| Compound | Symmetry | Theory | Remark | Formation energy per atom [eV/atom] |
|---|---|---|---|---|
| Ni2AgCu3 | P4/mmm | DFT (r2SCAN) | - | 0.12 |
| TiTaSTe3 | P3m1 | DFT (r2SCAN) | doubtful: it includes the strain energy of another functional's geometry | -0.77 |
| MgScInSiO$_6$ | R3 | BEEF-vdW | - | -2.62 |
| ScInTe$_3$ | Cmc2$_1$ | r2SCAN+rVV10 | doubtful: it includes the strain energy of another functional's geometry | -0.92 |
| Mg$_2$Y$_2$Pt$_3$ | R$\bar{3}$m | DFT (r2SCAN) | - | -1.04 |
| Cu2AlGaO4 | P-6m2 | DFT (r2SCAN) | - | -1.89 |
| Pb2TiO3F2 | P4/nmm | DFT (r2SCAN) | - | -2.58 |
| PdAg$_2$Zn$_2$ | R$\bar{3}$m | hybrid DFT (HSE06) | doubtful: it includes the strain energy of another functional's geometry | -0.28 |
| Ti$_5$Mn$_4$Cu | P4/mmm | DFT (PBEsol) | - | -0.27 |
| Rb$_2$Li$_2$ZrSe$_4$ | C222 | PET-MAD-S 1.6+D3(BJ) (machine-learned potential) | - | -1.53 |
| PtN2O2 | R-3m | DFT (LDA) | doubtful: it includes the strain energy of another functional's geometry | -0.47 |
| C$_6$H$_8$As$_2$O$_4$ | P2$_1$/c | r2SCAN+D4 | - | -0.31 |
| Mg2HgZnTe4 | R3m | DFT (r2SCAN) | - | -0.70 |
| NbVI6 | P-31m | r2SCAN+D3(BJ) | - | -0.94 |
| MnRh$_5$Cu$_2$ | I4/mmm | hybrid DFT (HSE06) | - | -0.07 |
| Co$_5$PdAl$_6$ | Cmmm | DFT (PBEsol) | - | -0.64 |